Mo [Im-3m], Sn on Mo's site at the 1/2⟨111⟩ edge dislocation, Burgers vector 1/2⟨111⟩, line along ⟨112⟩, glide plane (110), one defect per 7.7 Å of line by DFT-PBEsol -> d_NN(Sn) in the bulk 2.78 Å, Löwdin atomic charge on Sn (bulk) -0.34 e
gas-phase ion-pair formation e⁻ + InMe(OH)2 → InMe(OH)⁺ + OH⁻ + e⁻ by ωB97M-V//ωB97X-D3(BJ) (remark: not checked against measurements) -> reaction threshold energy from thermochemistry at 0 K 8.69 eV
NO adlayer on the Si-terminated WSi₂(112) surface (tetragonal phase), simulation cell of 1.24 nm² in the surface plane by r2SCAN+rVV10//rev-vdW-DF2 (remark: not checked against measurements; the surface itself rearranges; at best metastable in rev-vdW-DF2) -> ΔE_ads per adsorbate (mean, 6.4 nm^-2, negative = exothermic) -2.69 eV, ΔE_ads per adsorbate (mean, 7.2 nm^-2, negative = exothermic) -2.62 eV, ΔE_ads per adsorbate (mean, 9.6 nm^-2, negative = exothermic) -2.20 eV
dissociative electron capture by Li(O₂CH) to form Li + O₂CH⁻ in the gas phase by r2SCAN-D4//ωB97X-D3(BJ) (remark: not checked against measurements) -> reaction threshold energy from thermochemistry at 0 K 1.76 eV
amorphous In-Ga-Zn oxide (In:Ga:Zn = 4:2:3), In atom (bonded to 6 O at 2.09 to 2.42 Å), defect-free, quenched sample 3 by HSE06 on r2SCAN geometries (remark: such values missed their lab check, which had only other elements; a learned potential made the glass) -> ¹¹⁵In quadrupolar coupling constant C_Q 101 MHz
amorphous HfO₂ with 6.7 OH/nm², reaction Hf(NEtMe)4 → HfC12H32N4(H)* (in which the surface's O-H bond parts, with what it took from the surface in brackets; Hf(NEtMe)4 = tetrakis(ethylmethylamido)hafnium) at a full inhibitor layer of butanethiol (bound by BuSH + OH* → C4H9S* + H2O; 3.3 per nm²), less one molecule per cell,, surface cell area 1.19 nm², p = 10 Pa by transition-state theory on r2SCAN+rVV10 (remark: not checked against measurements; from a constrained structure, not a true saddle; one patch of a glass that a learned potential made; with estimated vibrations) -> log10 of the pre-exponential factor for the reaction from the adsorbed state in s⁻¹ at 250 °C 9.4, decadic logarithm of the rate coefficient in s⁻¹ for reaction out of the adsorbed state at 250 °C 8.8
c-Si, Co on a lattice site, charge 0, spin 1/2, about C3v symmetry, nucleus: Co with 4 Si at 2.31 to 2.33 Å, part of the defect and with the most spin by DFT-HSE06 (remark: not fully relaxed; may be spin-contaminated) -> Voronoi spin population of the atom 1.808 electrons, spin-up minus spin-down s occupation in the atom's PAW sphere 0.014 electrons, p contribution to the site's PAW-sphere spin magnetisation -0.012 electrons, N_d↑ − N_d↓ in the atom's PAW sphere 1.726 electrons
regular Si-N bond near the interface of Si2N2O on Si(001), 2.2 Å into the amorphous Si2N2O from interface 1, total charge 0, reaction: Si-N + H2 → Si-H + H-N by r2SCAN+rVV10 (remark: one path at one site in one model; not checked against measurements) -> energy of the initial state with respect to the neutral site plus free H₂ 0.65 eV, energy of the transition state with respect to the neutral site plus free H₂ 1.49 eV, energy of the reaction-path end point relative to the neutral site and H₂ at infinite separation -0.17 eV
aqueous cleavage of the Si-Cl bond of Si(OSiH3)(OH)2-Cl (a cluster model of SiO2 with leftover Cl) by acid hydrolysis with H3O⁺, associative pathway, 3 additional explicit waters, etchant concentration 1 mol/L by LC-ωPBE-D3(BJ)/SMD//B3LYP-D4 (remark: this method missed its lab check; the change with temperature is unreliable; probably too high, as the hydronium must stay beside the bond) -> log10 of the per-bond transition state theory rate in s⁻¹ at 80 °C in 1 M etchant 1.5, log10 of the per-bond transition state theory rate in s⁻¹ at 160 °C in 1 M etchant 1.6
the Σ29 (730)[001] symmetric tilt grain boundary in bcc Nb by RPBE (remark: the same calculation in r2SCAN missed its lab check; may depend on the cell's size) -> grain boundary energy per unit area 1.218 J m-2
monolayer WSe₂, recoil ejection of Se from the surface, outermost Se atom with 3 Se-W bonds to the surface, recoil along the outward surface normal, 1.51 nm² cell, 0 K by r2SCAN molecular dynamics (remark: not checked against measurements) -> est. post-escape outward K.E. of Se (recoil energy 6.259 eV) 0.19 eV, est. post-escape outward K.E. of Se (recoil energy 8.449 eV) 2.47 eV
the reaction cyclo[CH(SiCl2)CHCHCHCH]* → (Cp)* + SiCl2* on Si-terminated NbSi2(10-12) by harmonic transition-state theory on RPBE//rev-vdW-DF2 -> log10(k_1/s⁻¹), forward step, T = 200 °C 8.5, log10(k_1/s⁻¹), forward step, T = 300 °C 9.5, log10(k_1/s⁻¹), forward step, T = 400 °C 10.2, log₁₀(k_−1/s⁻¹), reverse step, per site with θ = 1 for each reacting adsorbate, T = 300 °C 5.0